Computed values

Task: estimate the r²SCAN result for Ba2Pd6GaSb in R-3m.
Answer: V_zz(Sb) 5.80 ×10²¹ V/m², EFG asymmetry (Sb) 0.00, Sb quadrupolar coupling constant C_Q (absolute value) 76.1 MHz and highest-frequency Sb NQR line 22.8 MHz

Q: What does r2SCAN+rVV10 give for C14H15BrO4S in P-1?
A: The formation energy is -0.23 eV atom⁻¹.

Q: What does r²SCAN give for HfRuPtAl in I-4m2?
A: The cell volume per atom is 15.7 Å³ per atom.

Q: What does r2SCAN with spin–orbit coupling give for CH2O2·HF in Pnma, No. 62?
A: The valence-band spin splitting is 0.00 meV, the coefficient α of the SOC-induced valence-band spin splitting is 0.00 eV Å, the conduction band spin-splitting energy is 0.00 meV and the CB spin-splitting coefficient α is 0.00 eV Å.